Simulation summary

4H-SiC, defect pair of a substitutional titanium impurity at the silicon site and a substitutional phosphorus impurity at the silicon site, 4H polytype, charge 0, spin 1/2, on the quasi-cubic site of Si and the quasi-cubic site of Si, about C1 symmetry, nucleus: Si with 4 C at 1.84 to 1.91 Å, 3.02 Å from the atom with the most spin by DD-PBE0 on HSE06 geometries (remark: the isotropic part lacks core polarization) => isotropic ²⁹Si hyperfine coupling a -37.2 MHz, axial ²⁹Si hyperfine coupling b (A∥ = a + 2b) -0.78 MHz